Simulation summary

r²SCAN gives the (N_{O}–V_{O}) defect complex in rhombohedral perovskite AlLaO3 (in the q = +3 charge state) (remark: such values missed their lab check, which had only other elements) an initial-state Al 2p binding-energy shift from the perfect crystal (one atom 1.7 Å from the defect's centre) of 0.03 eV, an initial-state La 3d binding-energy shift from the perfect crystal (one atom 2.4 Å from the defect's centre) of -0.05 eV, an initial-state La 3d binding-energy shift from the perfect crystal (one atom 2.5 Å from the defect's centre) of 0.30 eV, an initial-state Al 2p binding-energy shift from the perfect crystal (one atom 3.1 Å from the defect's centre, the lower in value of 2 sorts there) of 0.37 eV, an initial-state Al 2p binding-energy shift from the perfect crystal (one atom 3.1 Å from the defect's centre, the higher in value of 2 sorts there) of 0.43 eV and an initial-state La 3d binding-energy shift from the perfect crystal (one atom 3.6 Å from the defect's centre) of 0.26 eV.
r²SCAN gives the P_{N} defect in AlN (in the q = +4 charge state) (remark: such values missed their lab check, which had only other elements; metastable, as the same atoms form a lower defect; an unsure alignment) an initial-state Al 2p binding-energy shift from the perfect crystal (one atom 2.2 Å from the defect's centre) of 2.13 eV, an initial-state Al 2p binding-energy shift from the perfect crystal (one atom 2.3 Å from the defect's centre) of 2.16 eV, an initial-state Al 2p binding-energy shift from the perfect crystal (one atom 2.6 Å from the defect's centre) of 2.17 eV, an initial-state Al 2p binding-energy shift from the perfect crystal (one atom 2.7 Å from the defect's centre) of 2.38 eV, an initial-state Al 2p binding-energy shift from the perfect crystal (one atom 3.2 Å from the defect's centre) of 2.29 eV and an initial-state Al 2p binding-energy shift from the perfect crystal (one atom 3.3 Å from the defect's centre) of 1.71 eV.